crystal  symmetry  case  functional  result
Ru<sub>5</sub>Ir  R32  -1% strain applied along the [11-20] axis  r2SCAN  a-axis lattice constant 4.699 angstrom; c lattice constant 12.88 angstrom; volumetric mass density 14.21 g cm⁻³; mean nearest-neighbor separation 2.650 angstrom; distance from ruthenium to the closest atom in its first coordination shell 2.648 angstrom; maximum first-shell Ru–neighbour separation r<sub>max</sub> 2.724 angstrom
GaAlNP  P3m1  +2% biaxial strain parallel to (0001)  PBEsol  a-axis lattice constant 3.526 angstrom; c lattice constant 5.744 angstrom; volumetric mass density 3.804 g cm⁻³; mean nearest-neighbor separation 2.071 angstrom; distance from phosphorus to the closest atom in its first coordination shell 2.252 angstrom; maximum first-shell P–neighbour separation r<sub>max</sub> 2.380 angstrom
Y<sub>6</sub>ScGaN<sub>8</sub>  P2/m  +1.2% biaxial strain parallel to (001)  PBEsol  a-axis lattice constant 5.936 angstrom; unit-cell parameter b 3.388 angstrom; c lattice constant 10.95 angstrom; volumetric mass density 5.811 g cm⁻³; mean nearest-neighbor separation 2.350 angstrom; distance from nitrogen to the closest atom in its first coordination shell 2.262 angstrom
SnGe<sub>2</sub>Si<sub>5</sub>  P3m1  -0.8% biaxial strain parallel to (0001)  r2SCAN  a-axis lattice constant 3.934 angstrom; c lattice constant 13.16 angstrom; volumetric mass density 3.808 g cm⁻³; mean nearest-neighbor separation 2.402 angstrom; distance from germanium to the closest atom in its first coordination shell 2.407 angstrom; maximum first-shell Ge–neighbour separation r<sub>max</sub> 2.529 angstrom